PET-OMat-S (machine-learned potential) gives GaInS3 in R3c, rhombohedral an elastic constant C44 of 8.06 GPa, a Voigt-Reuss-Hill Poisson ratio ν_VRH of 0.378, a longitudinal wave velocity of the polycrystalline aggregate of 4.506 km/s, a vt (polycrystal) of 1.993 km/s and a Debye temperature from elastic wave velocities of 243.5 K. SevenNet-l3i5 (machine-learned potential) gives AuCoMoTi in P4mm, tetragonal an elastic constant C44 of 64.46 GPa, a Voigt-Reuss-Hill Poisson ratio ν_VRH of 0.399, a longitudinal wave velocity of the polycrystalline aggregate of 4.354 km/s, a vt (polycrystal) of 1.787 km/s and a Debye temperature from elastic wave velocities of 243.8 K. PET-OMAD-S (machine-learned potential) gives HgZn4Se3Te2 in R3m an elastic constant C44 of 19.53 GPa. PET-OMat-S (machine-learned potential) gives Co4CuAg3 in P-6m2 an elastic constant C44 of 35.67 GPa, a highest Γ-point phonon frequency of the simulation cell of 270.4 1/cm and an energy relative to the composition-weighted average of CoAg and CoCu in their P-6m2 forms of 24.40 meV/atom.